Cs5RbCl6 (P-3m1), neutral Cl vacancy (site 1 of 3), 36-atom cell, from the pure elements / r²SCAN+D3(BJ)-ATM (remark: doubtful: it includes the strain energy of another functional's geometry) / defect formation energy 4.85 eV
Mo<sub>2</sub>W (001) (Fmmm), slab thickness = 20.2 Å / DFT (PBE) / density of electronic states g(E) within roughly 0.2 eV on either side of the Fermi level 0.733 states/eV per atom
TiHfN<sub>2</sub> (P-6m2), neutral nitrogen monovacancy (VN), calculated in a cell of 36 atoms / DFT (LDA) / density of electronic states g(E) within roughly 0.4 eV on either side of the Fermi level 0.311 states/eV per atom
Al<sub>4</sub>CuPt (P4/mmm), substitutional cobalt impurity at the copper site (CoCu), 1 out of 4 / DFT (PBE) / density of electronic states g(E) within roughly 0.4 eV on either side of the Fermi level 0.399 states/eV per atom
Ag2IBr (P4/nmm), (100) surface, 8.6 Å film / DFT (PBE) / ionization potential (IP) 5.73 eV
Ga<sub>2</sub>TeSe, neutral selenium antisite on the tellurium site (SeTe) in a sheet, calculated in a cell of 36 atoms / DFT (PBEsol) (remark: doubtful) / electron affinity 4.19 eV
Pt<sub>3</sub>NiSi<sub>4</sub> (Pm) / r²SCAN+rVV10 / density of electronic states g(E) within roughly 0.4 eV on either side of the Fermi level 0.258 states/eV per atom
Cu<sub>2</sub>Th (P6/mmm), neutral thorium monovacancy (VTh), 36-atom host supercell, Cu-rich regime / PET-MAD-S 1.6 (machine-learned potential) / defect formation energy 3.23 eV
Zn<sub>3</sub>CdO<sub>4</sub> (11-20) (P3m1), slab thickness = 8.4 Å / PBEsol+D3 (remark: doubtful: it includes the strain energy of another functional's geometry) / surface energy γ 1.26 J m⁻²
PtV<sub>6</sub>Si (Pm-3), neutral vanadium antisite on the silicon site, 32-atom supercell, referenced to the pure elements / PET-OMat-S+D3(BJ) (machine-learned potential) / defect formation energy 1.70 eV
CrVB<sub>4</sub> (Immm) / DFT (PBEsol) / heat of formation -0.59 eV atom⁻¹
LaCsNF (11-20) (R3m), slab thickness = 3.9 Å / PBE0@PBE / computed bandgap energy 2.50 eV